Compound; Space group; Method; Heat of formation [eV/atom]; experimental value
TaFeSi; Pnma; r2SCAN+rVV10; -0.5; -
TaZn2N3; P31m, no. 157; HSE06 hybrid DFT; -0.5; -
Mg2BiO4; Pmna, no. 53; r2SCAN meta-GGA; -2.1; -
Ti16Bi7LuO44; P1, no. 1; r2SCANh; -2.9; -
InLa3Te6; P21212, no. 18; r2SCAN meta-GGA; -1.5; -
CuNb2Si2; C2/m, no. 12; r2SCAN meta-GGA; -0.5; -
Au3Rh3Sc2; Pmmm, no. 47; r2SCAN meta-GGA; -0.7; -
cubic Ni4N; -; r2SCAN meta-GGA; 0.1; -
CuNiSc4Si6; Fmm2, no. 42; r2SCAN meta-GGA; -0.7; -
Zr5Ga2C3; R-3m; r2SCAN+rVV10; -0.9; -
Sn6NiBa2; Amm2, no. 38; r2SCAN meta-GGA; -0.4; -
Hf2YN3; P-3m1, no. 164; DFT (PBEsol); -1.9; -
Fe3GeTe2; P63/mmc, no. 194; r2SCAN+rVV10; -0.1; -
HfTl2Te3; P21/m, no. 11; r2SCAN+rVV10; -0.7; -
Pb7BeGa16Te16Se16; P1; HSEsol; -0.5; -
ZrIn7Hg16Ag8Se32; P1, no. 1; r2SCAN+rVV10; -0.4; -
AlPt2CaSi; P4/nmm, no. 129; r2SCAN meta-GGA; -1.1; -
OsB; P-6m2, no. 187; r2SCAN meta-GGA; -0.3; -
Bi2Sr; C2/m, no. 12; r2SCAN+rVV10; -0.6; -
fayalite (Fe2SiO4); -; r2SCAN meta-GGA; -2.0; formation enthalpy = -343.7 kcal/mol (298 K)
Al16MgPb7Te32; I422, no. 97; HSEsol; -0.5; -
Pb4SeBr6; Cm, no. 8; r2SCAN+rVV10; -1.0; -
Zr3Hf6N; Cmc21, no. 36; r2SCAN+rVV10; -0.4; -
CuPtGe24Si32P6; P1, no. 1; r2SCAN meta-GGA; 0.0; -